Formula  System  Functional  Remark  Result
gaseous InMe3(NHMe2)⁺  doublet, cation of: (dimethylamine)trimethylindium  ωB97X-D3(BJ)  -  highest Hirshfeld-integrated spin density on a single methyl ligand 0.80; Hirshfeld spin population on the dimethylamine ligand 0.01
am-InGaZnO₄  Zn atom (bonded to 4 O; 3.23 Å from the defect) at interstitial H (charge -1; as H on metal; nearest metals Ga at 1.7 Å, Zn at 1.7 Å, Zn at 2.8 Å, Ga at 3.1 Å and Zn at 3.2 Å)  HSE06 on r2SCAN geometries  such values missed their lab check; a learned potential made the glass; usually not the lowest form at this charge  ⁶⁷Zn quadrupole coupling C_Q (eQV_zz/h) -17.3 MHz
gas-phase ion-pair formation e⁻ + 1-C4H8 → CH3CHCHCH2⁺ + H⁻ + e⁻  parent molecule: 1-butene  PBE0-D3(BJ)//ωB97X-D3(BJ)  not checked against measurements  thermodynamic threshold energy at 0 K 10.21 eV
W(CH3NCH2) adsorbed on W(110)  -  RPBE//rev-vdW-DF2  the same calculation in rev-vdW-DF2 missed its lab check  E_form using solid W and CH₄, NH₃ and H₂ gases as references 3.11 eV
the reaction SiH3N(CH3)2* → SiH2N(CH3)2* + H* on Si-terminated tetragonal MoSi2(112)  -  harmonic transition-state theory on optB88-vdW//rev-vdW-DF2  the same calculation in rev-vdW-DF2 missed its lab check on barriers; the saddle has no imaginary mode on a rigid slab  log10(kf/s⁻¹) at 200 °C 7.5; log10(kf/s⁻¹) at 300 °C 8.2; log10(kf/s⁻¹) at 400 °C 8.7; common logarithm of the rate constant of the back reaction in s⁻¹ per site, at 300 °C and unit coverages 0.8; log10 γ at 300 °C, γ = reaction probability per gas-surface collision 0.0
(332) symmetric tilt boundary with tilt axis [11̄0] in C11b WSi₂  -  r2SCAN + Landauer transport  this method missed its lab check on pure metals' clean boundaries; sensitive to the cell, as the crystal has few channels  RA product 32.9 fΩ m²; mean electron reflection probability 81.8 %; areal Landauer conductance 0.02485 ×10¹⁵ S/m²
gaseous GeH4  name: germane  PBE0-D3(BJ)//ωB97X-D3(BJ)  -  vertical ionization energy 12.10 eV
gas-phase reaction ZnMe(NiPr2) → ZnMe(NHiPr) + propene  -  transition-state theory on CCSD(T)//PBE0-D3(BJ)  not checked against measurements  log10 k_uni (s⁻¹) in the high-pressure limit at 200 °C -15.4; log10 k_uni (s⁻¹) in the high-pressure limit at 300 °C -10.4; log10 k_uni (s⁻¹) in the high-pressure limit at 400 °C -6.9
hafnon (hafnium orthosilicate)  boron at the silicon position (B_Si), minimum-energy configuration at every charge state  DD-r2SCAN  not checked against measurements  relaxation volume in charge state 0 -5.3 Å^3
O-terminated TiN(111) with 1 ML O on the sites of the next N layer and H on 1/3 of the O atoms  reaction Ru(tmm)(CO)3 → Ru(tmm)(CO)2* + CO (Ru(tmm)(CO)3 = tricarbonyl(trimethylenemethane)ruthenium) at a full inhibitor layer of trimethoxy(propyl)silane (bound by Si(nPr)(OMe)3 + H* → SiC5H13O2* + CH4O; 1.8 per nm²), 1.62 nm² periodic slab model  r2SCAN+rVV10  not checked against measurements; from a constrained structure, not a true saddle  apparent barrier (transition state vs. separated reactants) 1.54 eV; activation barrier from the adsorbed state 2.18 eV; change in transition-state energy due to the inhibitor (inhibited − uninhibited, most favorable site on each) 0.45 eV
anti-aligned SnSe₂ bilayer in the AbC AcB registry  at 4 GPa vertical pressure, sites listed from the bottom up, capitals for anions  DFT (LDA)  not checked against measurements  VBM energy with the top-side vacuum level set to zero -5.835 eV; conduction band minimum relative to the top vacuum level -5.443 eV
Si (001) (2×1 phase, H-capped elsewhere)  band of the Si-H stretch of SiH2 bonded to two Si (the higher in wavenumber of 2 such; one mode per cell) at the reacting site before the step Cl* + H* → HCl(g) (with one atom from each of two neighbouring top atoms that aren't dimerised (SiH-Cl and SiH-H); each site atom also has an outer H), slab model with a cell area of 2.4 nm²  rev-vdW-DF2  not checked against measurements  surface-normal component of the infrared intensity per cell 3.1 km/mol
the aqueous cleavage of the Sn-O bond of Sn(OH)3-OZn(OH)(H2O)2 (a cluster model of an oxide of In, Ga, Zn or Sn, such as IGZO or ITO) by H2O2 (keeping its O-O bond)  3 further explicit waters, etchant at 1 mol/L, a path on which the metal first binds the new group  ωB97M-V/C-PCM//B3LYP-D4  this method missed its lab check; another path, with a much lower barrier, may be taken instead; the metal has fewer neighbors than in many solids, so may react far more easily than its film; the metal may hold too few waters; ωB97M-V's barriers on metals are below measured ones; forms with a further bridge, which can be much lower, were left out  ΔG‡(25 °C, largest rise from reactants or any earlier minimum) 69.8 kJ/mol; log10 k (Eyring, per bond, k in s⁻¹, 25 °C, 1 M etchant) 0.6
amorphous Al₂O₃/amorphous InGaZn₄O₇ heterostructure  O atom (bonded to 3 Al at 1.73 to 1.96 Å; 5.4 Å into the amorphous Al2O3 from the interface) in a stack  HSE06 ΔSCF  atoms' shifts narrowly missed their lab check; one small model of the interface; includes this model's interface dipole  O 1s CLS vs. mean BE inside a-InGaZn₄O₇ 0.57 eV
clean Ru(0001)  surface Ru atom (bonded to 9 Ru, and to Cl and Mo of the adsorbate; 0.1 Å above the adsorbate-free surface's top heavy atom) beside reacted MoOCl4 (split into ClMoO (on Ru) and 3 × Cl (on Ru)), θ = 0.99 nm⁻²  RPBE ΔSCF on r2SCAN+rVV10 geometries  its lab check passed, but had no case like this; other products may be lower  BE(Ru 3d5/2) relative to the Fermi edge with single-line experimental calibration 279.91 eV; XPS chemical shift of Ru 3d5/2 from the substrate component -0.08 eV
freestanding Ga₂O₃ membrane with (2̄01) faces and 6 cation layers, taken from the β polymorph (C2/m)  bare slab, lateral cell dimensions optimized, areas based on the original cut, indices in the 12.2 × 3.0 × 5.8 Å basis  r2SCAN+rVV10  not checked against measurements  ⟨q_Bader⟩ of cations in cation layer 1 (surface layer = 1, average of both faces) 1.93 e; ⟨q_Bader⟩ of cations in cation layer 2 (surface layer = 1, average of both faces) 1.93 e; ⟨q_Bader⟩ of cations in cation layer 3 (surface layer = 1, average of both faces) 1.95 e